Simulation summary

Crystal; Space group; System; Functional; Remark; Result
GePBr; No. 186; -; r²SCAN+D3(BJ); -; "lattice constant a 3.615 Å; lattice constant c 12.31 Å; density 4.375 g/cm³; mean distance to the nearest neighbour 2.515 Å; shortest distance from P to its first shell of neighbours 2.340 Å; longest distance from P to its first shell of neighbours 2.340 Å"
Nb3Ta2W3; No. 71; -; HISS; -; volume 17.0 Å³/atom
SnPt3S4Se4; P3m1; -; SCAN; doubtful: it includes the strain energy of another functional's geometry; energy of formation -0.49 eV/atom
CuAu2Sb; No. 47; -; SevenNet-l3i5 (machine-learned potential); -; energy of formation 0.17 eV/atom
CsVAs2O7; No. 5; -; DFT (r2SCAN); -; net moment 0.18 μB/atom
Sr2CaBr6; No. 12; -1.5% uniaxial strain parallel to [001]; HSE06+D3; -; "longest distance from Ca to its first shell of neighbours 2.943 Å; mean transverse strain 0.322 %"
TaRh3; P63/mmc; -; DFT (r2SCAN); -; bulk modulus 285 GPa
MoCu; No. 62; -; DFT (r2SCAN); -; volume 13.6 Å³/atom